Q: What does r²SCAN give for Al5 As5 In1 P1 (Pmm2)?
A: The lattice constant a is 4.034 Å, the lattice constant b is 4.043 Å, the lattice constant c is 17.14 Å, the density is 3.893 g/cm³ and the mean distance to the nearest neighbour is 2.455 Å.

Q: What does r²SCAN give for Cd3Mg2Te5 (R3m)?
A: The lattice constant a is 4.613 Å, the lattice constant c is 56.40 Å, the density is 4.908 g/cm³, the mean distance to the nearest neighbour is 2.817 Å, the shortest distance from Te to its first shell of neighbours is 2.795 Å and the longest distance from Te to its first shell of neighbours is 2.844 Å.

Q: What does r²SCAN give for CoB (I41/amd)?
A: The lattice constant a is 2.929 Å, the lattice constant c is 14.25 Å, the density is 7.578 g/cm³, the mean distance to the nearest neighbour is 1.920 Å, the shortest distance from B to its first shell of neighbours is 1.802 Å and the longest distance from B to its first shell of neighbours is 1.802 Å.
In the lab, CoB (Pnma) shows a density of 7.25 g/cm³ (291 K).

Q: What does r²SCAN give for Al4 As4 B3 P3 (R3m) (under uniaxial strain of -0.75% in the [0001] direction)?
A: The lattice constant a is 3.679 Å, the lattice constant c is 64.14 Å, the density is 3.531 g/cm³, the mean distance to the nearest neighbour is 2.190 Å, the shortest distance from P to its first shell of neighbours is 2.206 Å and the longest distance from P to its first shell of neighbours is 2.353 Å.

Task: estimate the r²SCAN result for N3 O1 Ta1 Y2 (Immm).
Answer: lattice constant a 3.884 Å, lattice constant b 3.984 Å, lattice constant c 12.26 Å, density 7.295 g/cm³ and mean distance to the nearest neighbour 2.063 Å

Q: What does r²SCAN give for InAl3N3Sb (Cm)?
A: The lattice constant a is 12.73 Å, the lattice constant b is 3.091 Å, the lattice constant c is 8.819 Å, the density is 4.616 g/cm³, the mean distance to the nearest neighbour is 2.017 Å and the β of the conventional cell is 131.8 °.

Q: What does r²SCAN give for Mo2 Ta2 W3 (R-3m)?
A: The lattice constant a is 4.507 Å, the lattice constant c is 19.46 Å, the density is 16.09 g/cm³, the mean distance to the nearest neighbour is 2.744 Å, the shortest distance from Ta to its first shell of neighbours is 2.748 Å and the longest distance from Ta to its first shell of neighbours is 3.195 Å.

Task: estimate the r²SCAN result for orthorhombic copper germanium selenide (under uniaxial strain of +0.75% in the [010] direction).
Answer: lattice constant a 3.987 Å, lattice constant b 11.81 Å, lattice constant c 5.514 Å, density 5.583 g/cm³, mean distance to the nearest neighbour 2.389 Å and shortest distance from Ge to its first shell of neighbours 2.379 Å
In the lab, Cu2GeSe3 (Imm2) shows a = 5.589, c = 5.485 Å (298 K, on the paper's own axes). In the lab, unstrained Cu2GeSe3 (Imm2) shows a density of 5.57 g/cm³.